triclinic Ti₃Au₃Zn₃Al₂Ga (P1̄) (P1̄ atomic arrangement with 56% mixed pairs) was studied in PET-OMAD-S (machine-learned potential), where its volume equals 15 Å³/atom.